Calculated properties

1. interstitial H near the interface of pseudomorphic Ge on Si(001), 6.8 Å into the Si from interface 1, bonded to 2 Si at charge +1, bonded to 1 Si at charge -1: TASK (remark: one site in one model; one charge is only metastable; the same calculation in HSE06 missed its lab check) defect level (+1/0) above E_V of germanium -0.18 eV, defect level (+1/-1) above E_V of germanium -0.26 eV, defect level (0/-1) above E_V of germanium -0.35 eV
2. interstitial O near the Ge(001)/HfO2 interface, 5.9 Å into the amorphous HfO2 from interface 1, the upper (001) face of Ge against HfO2, bonded to 3 Hf + 1 O at charge 0, bonded to 3 Hf at charge -2: DFT (r2SCAN) (remark: one site in one model; a metastable level in HSE06; the same calculation in HSE06 missed its lab check) defect level (0/-1) above E_V of germanium 0.25 eV
3. a Ge dangling bond (backed by three Ge) with N in place of the Ge near the interface of GeO2 on Ge(001), 1.5 Å into the Ge from interface 2: hybrid DFT (HSE06) (remark: one site in one model; one charge is only metastable; this method missed its lab check) defect level (0/-1) above E_V of germanium 0.75 eV, defect level (-1/-2) above E_V of germanium 0.87 eV
4. interstitial H near the interface of SiO2 on Ge(001), 4.2 Å into the Ge from interface 2, bonded to 2 Ge at charge +1, bonded to 1 Ge at charge -1: TASK (remark: one site in one model; its depth differs with its charge; the same calculation in HSE06 missed its lab check) defect level (+1/0) above E_V of germanium 0.28 eV, defect level (0/-1) above E_V of germanium 0.31 eV